Simulation summary

## Bi₂CuK₄Cs (R-3m, No. 166)
DFT-HSE06 results
enthalpy of mixing ΔH_mix from the R-3m end members Cs₅CuBi₂ and K₅CuBi₂: -6.949 meV atom⁻¹